GFN1-xTB (tight binding) predicts that AlB4N5 in I-4 has an orientationally averaged effective hole mass (harmonic average) of 0.868 m_0, a polycrystalline shear modulus in the Voigt-Reuss-Hill approximation of 217.5 GPa, a VRH Young's modulus of 524.9 GPa, a C11 of 555.4 GPa and a C12 of 147.1 GPa. PBEsol gives YIn<sub>2</sub>GaO<sub>6</sub> in No. 187 (remark: doubtful) an orientationally averaged effective hole mass (harmonic average) of 1.833 m_0. TPSS gives MgGeN2 in R3m (remark: doubtful: the gap is so narrow that the bands may be inverted) an orientationally averaged effective hole mass (harmonic average) of 0.311 m_0. GLLB-SC predicts that Mg2HgP2 in P3m1 has an orientationally averaged effective hole mass (harmonic average) of 0.593 m_0. LDA predicts that KAgAlGaS<sub>4</sub> in No. 82 has an orientationally averaged effective hole mass (harmonic average) of 1.936 m_0 and a ΔH<sub>mix</sub> relative to KAgGa<sub>2</sub>S<sub>4</sub> (I-42m) and KAgAl<sub>2</sub>S<sub>4</sub> (I-42m) of 0.675 meV/atom. PBEsol predicts that SrCaS<sub>2</sub>O<sub>8</sub> in No. 148 has an orientationally averaged effective hole mass (harmonic average) of 2.736 m_0, a polycrystalline shear modulus in the Voigt-Reuss-Hill approximation of 26.32 GPa, a VRH Young's modulus of 68.29 GPa, a C11 of 95.31 GPa and a C12 of 49.19 GPa. r²SCAN gives Mg<sub>2</sub>Cd<sub>2</sub>BeSe<sub>5</sub> in No. 44 an orientationally averaged effective hole mass (harmonic average) of 0.682 m_0. r²SCAN+SOC predicts that Fr2LuAgI2Br4 in I4/mmm has an orientationally averaged effective hole mass (harmonic average) of 0.606 m_0. PBEsol predicts that K<sub>2</sub>GeMoN<sub>4</sub> in No. 82 has an orientationally averaged effective hole mass (harmonic average) of 1.383 m_0, a polycrystalline shear modulus in the Voigt-Reuss-Hill approximation of 28.25 GPa, a VRH Young's modulus of 74.33 GPa, a C11 of 133.4 GPa and a C12 of 28.41 GPa. PBEsol gives K<sub>5</sub>AuCl<sub>4</sub> in No. 12 an orientationally averaged effective hole mass (harmonic average) of 2.000 m_0, a polycrystalline shear modulus in the Voigt-Reuss-Hill approximation of 8.87 GPa, a VRH Young's modulus of 22.64 GPa, a polycrystalline Poisson's ratio ν (Hill average) of 0.276 and a longitudinal wave speed c<sub>L</sub> in a polycrystal of 3.194 km/s. LDA gives Cu2GaBS4 in I-4 an orientationally averaged effective hole mass (harmonic average) of 0.856 m_0 and a ΔH<sub>mix</sub> relative to CuBS<sub>2</sub> (I-42d) and CuGaS<sub>2</sub> (I-42d) of 10.07 meV/atom. OFR2 predicts that Ti<sub>2</sub>N<sub>2</sub>O in No. 36 (remark: doubtful) has an orientationally averaged effective hole mass (harmonic average) of 1.999 m_0. N12 predicts that MgCa<sub>4</sub>O<sub>5</sub> in No. 87 has an orientationally averaged effective hole mass (harmonic average) of 0.915 m_0. r²SCAN gives LaYPd<sub>2</sub>O<sub>5</sub> in No. 6 (remark: doubtful) an orientationally averaged effective hole mass (harmonic average) of 4.156 m_0. r²SCAN+rVV10 gives FrRuF<sub>6</sub> in No. 166 (remark: doubtful) an orientationally averaged effective hole mass (harmonic average) of 7.857 m_0. r²SCAN predicts that Li<sub>4</sub>OI<sub>2</sub> in No. 139 (remark: doubtful) has an orientationally averaged effective hole mass (harmonic average) of 1.694 m_0. PBEsol+U+D3(BJ)-ATM predicts that Li<sub>2</sub>ZnBr<sub>4</sub> (lithium zinc bromide) in No. 111 has an orientationally averaged effective hole mass (harmonic average) of 1.088 m_0, a polycrystalline shear modulus in the Voigt-Reuss-Hill approximation of 6.87 GPa, a VRH Young's modulus of 18.36 GPa, a C11 of 24.12 GPa and a C12 of 12.61 GPa. mBEEF gives K<sub>2</sub>TiF<sub>4</sub>Cl<sub>2</sub> in No. 12 (remark: doubtful) an orientationally averaged effective hole mass (harmonic average) of 6.363 m_0. r²SCAN+D4 gives Ba1 O6 Se2 Sr1 in R3̄ an orientationally averaged effective hole mass (harmonic average) of 2.177 m_0. PBEsol predicts that RbAg3Se2 in P-3m1 has an orientationally averaged effective hole mass (harmonic average) of 0.499 m_0, a polycrystalline shear modulus in the Voigt-Reuss-Hill approximation of 8.24 GPa, a VRH Young's modulus of 20.53 GPa, a C11 of 37.20 GPa and a C12 of 13.64 GPa. LDA gives Pb2SnBr6 in R-3m an orientationally averaged effective hole mass (harmonic average) of 2.034 m_0, a polycrystalline shear modulus in the Voigt-Reuss-Hill approximation of 7.94 GPa, a VRH Young's modulus of 20.85 GPa, a C11 of 33.85 GPa and a C12 of 13.97 GPa. r²SCAN gives MgSbSe<sub>2</sub>Br in No. 12 an orientationally averaged effective hole mass (harmonic average) of 1.612 m_0. r²SCAN predicts that CdHgZn<sub>6</sub>Se<sub>8</sub> in No. 156 has an orientationally averaged effective hole mass (harmonic average) of 0.333 m_0. r²SCAN gives In3Al4P7 in R3m an orientationally averaged effective hole mass (harmonic average) of 0.318 m_0.